CuO7P2Sr (P2_1/c) by DFT-r2SCAN → rms displacement along one axis at 298 K (Sr) 0.090 Å, rms displacement along one axis at 298 K (Cu) 0.084 Å, rms displacement along one axis at 298 K (P) 0.072 Å, rms displacement along one axis at 298 K (O) 0.095 Å
rock-salt HRb by r²SCAN+rVV10 → rms displacement along one axis at 298 K (Rb) 0.171 Å, rms displacement along one axis at 298 K (H) 0.212 Å
Cu2ZnSiS4 (Pmn21) by DFT-r2SCAN → rms displacement along one axis at 298 K (Cu) 0.115 Å, rms displacement along one axis at 298 K (Zn) 0.104 Å, rms displacement along one axis at 298 K (Si) 0.080 Å, rms displacement along one axis at 298 K (S) 0.087 Å
MgMnO6Te (P-31c) by r²SCAN+U → rms displacement along one axis at 298 K (Mg) 0.079 Å, rms displacement along one axis at 298 K (Mn) 0.057 Å, rms displacement along one axis at 298 K (Te) 0.054 Å, rms displacement along one axis at 298 K (O) 0.071 Å
Y2O(CN2)2 (C2/c) by DFT-r2SCAN → rms displacement along one axis at 298 K (Y) 0.070 Å, rms displacement along one axis at 298 K (C) 0.079 Å, rms displacement along one axis at 298 K (O) 0.077 Å, rms displacement along one axis at 298 K (N) 0.089 Å
Ge (P43212) by DFT-r2SCAN → rms displacement along one axis at 298 K (Ge) 0.087 Å
Pr3Au3Bi4 intermetallic (I-43d) by r²SCAN+rVV10 → rms displacement along one axis at 298 K (Pr) 0.092 Å, rms displacement along one axis at 298 K (Au) 0.100 Å, rms displacement along one axis at 298 K (Bi) 0.087 Å
TiCu3 (Pmmn) by DFT-r2SCAN → rms displacement along one axis at 298 K (Ti) 0.075 Å, rms displacement along one axis at 298 K (Cu) 0.080 Å
DyGa intermetallic (Cmcm) by DFT-r2SCAN → rms displacement along one axis at 298 K (Dy) 0.086 Å, rms displacement along one axis at 298 K (Ga) 0.088 Å
Zr6Ni16Ge7 (Fm-3m) by DFT-r2SCAN → rms displacement along one axis at 298 K (Zr) 0.066 Å, rms displacement along one axis at 298 K (Ni) 0.071 Å, rms displacement along one axis at 298 K (Ge) 0.067 Å
low-temperature monoclinic BaBiO3 (P2_1/c) by DFT-r2SCAN → rms displacement along one axis at 298 K (Ba) 0.102 Å, rms displacement along one axis at 298 K (Bi) 0.070 Å, rms displacement along one axis at 298 K (O) 0.128 Å
AsLiO4Rb2 (Cmc2_1) by DFT-r2SCAN → rms displacement along one axis at 298 K (Rb) 0.139 Å, rms displacement along one axis at 298 K (Li) 0.129 Å, rms displacement along one axis at 298 K (As) 0.104 Å, rms displacement along one axis at 298 K (O) 0.139 Å
ZnPdGaO4 (C2/m) by DFT-r2SCAN → rms displacement along one axis at 298 K (Zn) 0.078 Å, rms displacement along one axis at 298 K (Pd) 0.061 Å, rms displacement along one axis at 298 K (Ga) 0.071 Å, rms displacement along one axis at 298 K (O) 0.078 Å
VBr3 (P-1) by r²SCAN+U+rVV10 → rms displacement along one axis at 298 K (V) 0.116 Å, rms displacement along one axis at 298 K (Br) 0.133 Å
barium zirconium selenide (Ba4ZrSe6) (R-3c) by r²SCAN+rVV10 → rms displacement along one axis at 298 K (Ba) 0.109 Å, rms displacement along one axis at 298 K (Zr) 0.092 Å, rms displacement along one axis at 298 K (Se) 0.103 Å
Ca3Y2Si3O12 (Ia-3d) by DFT-r2SCAN → rms displacement along one axis at 298 K (Ca) 0.085 Å, rms displacement along one axis at 298 K (Y) 0.068 Å, rms displacement along one axis at 298 K (Si) 0.064 Å, rms displacement along one axis at 298 K (O) 0.080 Å
O6Sb2Sr (P6_3/mcm) by DFT-r2SCAN → rms displacement along one axis at 298 K (Sr) 0.085 Å, rms displacement along one axis at 298 K (Sb) 0.067 Å, rms displacement along one axis at 298 K (O) 0.088 Å
B2 CuZn by DFT-r2SCAN → rms displacement along one axis at 298 K (Cu) 0.110 Å, rms displacement along one axis at 298 K (Zn) 0.102 Å
molybdenum arsenide (Mo5As4) (I4/m) by DFT-r2SCAN → rms displacement along one axis at 298 K (Mo) 0.059 Å, rms displacement along one axis at 298 K (As) 0.064 Å
BaGaGeH (P3m1) by DFT-r2SCAN → rms displacement along one axis at 298 K (Ba) 0.097 Å, rms displacement along one axis at 298 K (Ga) 0.092 Å, rms displacement along one axis at 298 K (Ge) 0.094 Å, rms displacement along one axis at 298 K (H) 0.152 Å
strontium arsenide (SrAs) (P-62m) by r²SCAN+rVV10 → rms displacement along one axis at 298 K (Sr) 0.097 Å, rms displacement along one axis at 298 K (As) 0.098 Å
MnO4Se (Cmcm) by r²SCAN+U → rms displacement along one axis at 298 K (Mn) 0.096 Å, rms displacement along one axis at 298 K (Se) 0.080 Å, rms displacement along one axis at 298 K (O) 0.106 Å
erbium ruthenium germanide (ErRu2Ge2) (I4/mmm) by DFT-r2SCAN → rms displacement along one axis at 298 K (Er) 0.094 Å, rms displacement along one axis at 298 K (Ru) 0.068 Å, rms displacement along one axis at 298 K (Ge) 0.071 Å
Ca4P2Te (Fd-3m) by r²SCAN+rVV10 → rms displacement along one axis at 298 K (Ca) 0.128 Å, rms displacement along one axis at 298 K (P) 0.123 Å, rms displacement along one axis at 298 K (Te) 0.136 Å
barium calcium copper nitride (BaCa4Cu2N4) (P4/ncc) by DFT-r2SCAN → rms displacement along one axis at 298 K (Ba) 0.108 Å, rms displacement along one axis at 298 K (Ca) 0.086 Å, rms displacement along one axis at 298 K (Cu) 0.088 Å, rms displacement along one axis at 298 K (N) 0.094 Å
strontium silicide (SrSi6) (Cmcm) by DFT-r2SCAN → rms displacement along one axis at 298 K (Sr) 0.103 Å, rms displacement along one axis at 298 K (Si) 0.086 Å
AsNaS2 (P2_1/c) by DFT-r2SCAN → rms displacement along one axis at 298 K (Na) 0.161 Å, rms displacement along one axis at 298 K (As) 0.136 Å, rms displacement along one axis at 298 K (S) 0.142 Å
Th2PON (P3m1) by DFT-r2SCAN → rms displacement along one axis at 298 K (Th) 0.059 Å, rms displacement along one axis at 298 K (P) 0.072 Å, rms displacement along one axis at 298 K (O) 0.078 Å, rms displacement along one axis at 298 K (N) 0.076 Å
aluminum titanium bromide (Al2TiBr8) (C2/c) by r²SCAN+U+rVV10 → rms displacement along one axis at 298 K (Al) 0.151 Å, rms displacement along one axis at 298 K (Ti) 0.149 Å, rms displacement along one axis at 298 K (Br) 0.172 Å
strontium gallium nitride (Sr5Ga2N4) (Cmce) by DFT-r2SCAN → rms displacement along one axis at 298 K (Sr) 0.096 Å, rms displacement along one axis at 298 K (Ga) 0.101 Å, rms displacement along one axis at 298 K (N) 0.093 Å
barium niobium fluoride (BaNbF7) (P2_1/m) by DFT-r2SCAN → rms displacement along one axis at 298 K (Ba) 0.101 Å, rms displacement along one axis at 298 K (Nb) 0.092 Å, rms displacement along one axis at 298 K (F) 0.148 Å
CaAu2 intermetallic (Imma) by DFT-r2SCAN → rms displacement along one axis at 298 K (Ca) 0.126 Å, rms displacement along one axis at 298 K (Au) 0.137 Å